DFT results

## CH4N2Se (Pmc2_1, No. 26), lattice fixed to that of CH4N2S
HSE06+D3 results
remark: doubtful: a control may not isolate what it is meant to, or may not be quite as described
calculated smallest direct gap: 4.069 eV

## ordered Ge0.5Sn0.5S0.5Te0.5 (R3m, No. 160)
mTASK results
calculated smallest direct gap: 0.969 eV